Calculated properties

formula & method & result \\
\hline
(10-13) Ru GB with S solute in interstitial void 1 & r2SCAN & segregation energy per defect -0.89 eV; boundary energy 0.16 J/m²; excess volume 0.488 Å \\
a Σ27(115) grain boundary in Cu with S for its roomy atom, in a 2-fold cell & r²SCAN (our DFT code, on a learned potential's structure, mesh ang: 15) & segregation energy per defect -0.72 eV; boundary energy 0.48 J/m² \\
Σ9(114) boundary in molybdenum with sulfur substituting for the host atom at the large-volume site & HSE06 (VASP, on a learned potential's structure, coarse mesh) & segregation energy per defect -1.57 eV; boundary energy 1.15 J/m² \\
a Σ5(310) grain boundary in Cu with C in hole 1 & r2SCAN & segregation energy per defect -0.61 eV; boundary energy 0.49 J/m²; excess volume 0.407 Å; specific resistance 0.616 fΩ m² \\
a (11-22) grain boundary in Ru with C in hole 2 and C in hole 3 & r2SCAN & segregation energy per defect -0.97 eV; boundary energy -0.53 J/m²; excess volume 0.420 Å; specific resistance 0.612 fΩ m² \\
Ru GB (10-11) with interstitial impurities (N at site 2, C at site 3) & LDA (VASP, on a learned potential's structure, mesh ang: 32) & segregation energy per defect -0.59 eV; boundary energy -0.82 J/m² \\
Cu Σ5(210) GB (2× cell) with S_i (site 3) + C_Cu (tight site) & r2SCAN & segregation energy per defect -0.52 eV; boundary energy 0.42 J/m²; excess volume 1.11 Å \\
Σ13(510) CSL boundary in Mo whose spacious atomic site and crowded atomic site are both vacant & r²SCAN (our DFT code, on a learned potential's structure, grain ang: 18, mesh ang: 32, relaxed ang: 12) & segregation energy per defect -3.10 eV; boundary energy 1.956 J/m² \\
W Σ7(123) GB + H_i (site 2) & r2SCAN & segregation energy per defect -1.00 eV; boundary energy 1.68 J/m²; excess volume 0.360 Å \\
Σ13(510) GB in Cu (configuration 2) containing a monovacancy at the compressed site & r²SCAN (VASP, on a learned potential's structure, cutoff ev: 450, mesh ang: 32) & segregation energy per defect -1.41 eV; boundary energy 0.954 J/m² \\
tungsten Σ5(100) twist boundary with interstitial nitrogen at site 2 & r²SCAN (our DFT code, on a learned potential's structure, coarse mesh) & segregation energy per defect -3.33 eV; boundary energy 2.03 J/m² \\
Σ27(115) Rh GB with O_i in cavity 1 & r2SCAN & segregation energy per defect -1.69 eV; boundary energy -0.0300 J/m²; excess volume 0.554 Å \\
Σ3(112) Ir grain boundary co-doped with P and C at interstitial positions 2 and 3 respectively & LDA (VASP, on a learned potential's structure, mesh ang: 32) & segregation energy per defect -1.41 eV \\
B-segregated Σ5(310) boundary in Rh (interstitial position 1) & r²SCAN (VASP, on a learned potential's structure, cutoff ev: 450, mesh ang: 32, semicore: True) & segregation energy per defect -1.13 eV \\
(10-12) grain boundary in Ru with a vacancy at the expanded site & r²SCAN (our DFT code, on a learned potential's structure, mesh ang: 32) & segregation energy per defect -0.42 eV \\
(10-12) Ru GB with O solute in interstitial void 1 & r²SCAN (our DFT code, on a learned potential's structure, mesh ang: 32) & segregation energy per defect -1.93 eV; boundary energy -0.78 J/m² \\
Σ3(112) W GB with C inserted in cavity 1 & r2SCAN & segregation energy per defect -1.82 eV; boundary energy -1.53 J/m²; excess volume 0.446 Å \\
C-doped Rh Σ11(332) grain boundary (interstitial site 1, 2-fold cell) & r²SCAN (our DFT code, on a learned potential's structure, mesh ang: 32) & segregation energy per defect -0.43 eV \\
S-segregated Σ5(210) boundary in Ir (interstitial position 1) & r²SCAN (our DFT code, on a learned potential's structure, mesh ang: 32) & segregation energy per defect -1.79 eV; boundary energy -0.0700 J/m² \\
a Σ3(111) grain boundary in Mo with O in hole 2 & r2SCAN & segregation energy per defect -2.49 eV; boundary energy -0.25 J/m²; excess volume 0.465 Å \\
Σ5(210) grain boundary in Mo with O at interstitial site 1, S at interstitial site 2 and a vacancy at the loose site (2-fold supercell) & r2SCAN & segregation energy per defect -2.08 eV; boundary energy 1.09 J/m²; excess volume 0.793 Å; specific resistance 1.184 fΩ m² \\
a Σ5(310) grain boundary in Ir with Si in hole 1 & r2SCAN & segregation energy per defect -1.09 eV; excess volume 0.790 Å \\
a Σ11(332) grain boundary in Cu with O in hole 1 & PET-MAD (a learned potential) & segregation energy per defect -0.93 eV; boundary energy 0.27 J/m²; excess volume 0.321 Å \\
a Σ11(332) grain boundary in Ir with Cl for its roomy atom and Cl for its tight atom & r2SCAN & segregation energy per defect -2.71 eV; excess volume 1.34 Å; specific resistance 0.791 fΩ m² \\